{"compound": "FeCo4Ni8 intermetallic", "space_group": "C2/m", "system": "P = 8 GPa", "method": "DFT (PBEsol)", "a-axis length [angstrom]": 7.707, "cell length b [angstrom]": 3.420, "c lattice constant [angstrom]": 10.02, "theoretical density [g/cm^3]": 9.605, "⟨d_NN⟩ [angstrom]": 2.412, "shortest bond length from Fe to its first coordination sphere [angstrom]": 2.423}
{"compound": "chromium gallium germanide (Cr6GaGe)", "space_group": "Pm-3", "method": "r2SCAN meta-GGA", "a-axis length [angstrom]": 4.541, "theoretical density [g/cm^3]": 8.056, "⟨d_NN⟩ [angstrom]": 2.334, "shortest bond length from Ge to its first coordination sphere [angstrom]": 2.538, "first-shell Ge bond distance (max.) [angstrom]": 2.538}
{"compound": "wurtzite ZnTe", "space_group": "P6_3mc", "system": "under uniaxial strain of -2% in the [11-20] direction", "lab value": "unstrained ZnTe (hexagonal high-temperature form, P63mc): a = 4.31, c = 7.09 Å (high-temperature form, above 430 C); unstrained ZnTe (sphalerite type, F-43m): density = 5.641 g/cm³ (298 K, X-ray diffraction)", "method": "HSE06 hybrid DFT", "a-axis length [angstrom]": 4.337, "c lattice constant [angstrom]": 7.150, "theoretical density [g/cm^3]": 5.582, "⟨d_NN⟩ [angstrom]": 2.645, "shortest bond length from Te to its first coordination sphere [angstrom]": 2.645, "first-shell Te bond distance (max.) [angstrom]": 2.662}
{"compound": "NiAs-type IrSn", "space_group": "P63/mmc", "system": "-0.75% biaxial strain in the (11-20) plane", "lab value": "unstrained IrSn (NiAs type, P63/mmc): a = 3.988, c = 5.567 Å", "method": "r2SCAN meta-GGA", "a-axis length [angstrom]": 3.980, "c lattice constant [angstrom]": 5.600, "theoretical density [g/cm^3]": 13.33, "⟨d_NN⟩ [angstrom]": 2.696, "shortest bond length from Ir to its first coordination sphere [angstrom]": 2.696, "first-shell Ir bond distance (max.) [angstrom]": 2.800}
{"compound": "Rh4CuAl5 intermetallic", "space_group": "P4/mmm", "system": "-1.2% isotropic strain within the (001) plane", "method": "r2SCAN meta-GGA", "a-axis length [angstrom]": 2.929, "c lattice constant [angstrom]": 15.14, "theoretical density [g/cm^3]": 7.801, "⟨d_NN⟩ [angstrom]": 2.563, "shortest bond length from Rh to its first coordination sphere [angstrom]": 2.564, "first-shell Rh bond distance (max.) [angstrom]": 2.572}
{"compound": "Sc3Ru2Fe intermetallic", "space_group": "P4/mmm", "system": "P = 12 GPa", "method": "DFT (PBEsol)", "a-axis length [angstrom]": 3.079, "c lattice constant [angstrom]": 9.174, "theoretical density [g/cm^3]": 7.502, "⟨d_NN⟩ [angstrom]": 2.652, "first-shell ⟨d⟩ at the Sc site [angstrom]": 2.795}
{"compound": "silver cadmium tin telluride (Ag2CdSnTe4)", "space_group": "I-42m", "system": "under uniaxial strain of +1% in the [001] direction", "method": "r2SCAN meta-GGA", "a-axis length [angstrom]": 6.428, "c lattice constant [angstrom]": 13.16, "theoretical density [g/cm^3]": 5.846, "⟨d_NN⟩ [angstrom]": 2.793, "shortest bond length from Ag to its first coordination sphere [angstrom]": 2.781, "first-shell Ag bond distance (max.) [angstrom]": 2.781}
{"compound": "MnGeSe4", "space_group": "P2/m", "system": "ferromagnetically ordered", "method": "rev-vdW-DF2", "a-axis length [angstrom]": 6.173, "cell length b [angstrom]": 3.521, "c lattice constant [angstrom]": 6.338, "theoretical density [g/cm^3]": 5.666, "⟨d_NN⟩ [angstrom]": 2.480, "conventional-cell β [°]": 109.4}